WC run on tetragonal AlGaP2 in P-4m2, no. 115 finished: hole mass (harmonic mean over directions) = 0.279 m_e
LAK run on Zn5HgS6 in P3m1 finished: hole mass (harmonic mean over directions) = 0.668 m_e
WC run on WTe2 (tungsten(IV) telluride), ultrathin sheet, -1.5% uniaxial strain along a shortest lattice vector finished: hole mass (harmonic mean over directions) = 0.438 m_e
PBE run on orthorhombic SnSi2O6 in C222, no. 21, at 4 GPa (remark: doubtful) finished: hole mass (harmonic mean over directions) = 1.789 m_e
PBEsol run on rhombohedral NiO (nickel monoxide) in R-3m, no. 166 (remark: doubtful) finished: hole mass (harmonic mean over directions) = 0.861 m_e [experiment: NiO (rocksalt, Fm-3m): hole mass = 6 m_e]
PBEsol run on cubic perovskite lead metastannate (remark: doubtful) finished: hole mass (harmonic mean over directions) = 1.408 m_e
r2SCAN+rVV10 run on hexagonal K5AgSe3 in P-62m, no. 189 (remark: doubtful) finished: hole mass (harmonic mean over directions) = 4.143 m_e
PBEsol run on tetragonal RbLiMgF4 in P4/mmm, no. 123 (remark: doubtful) finished: hole mass (harmonic mean over directions) = 4.088 m_e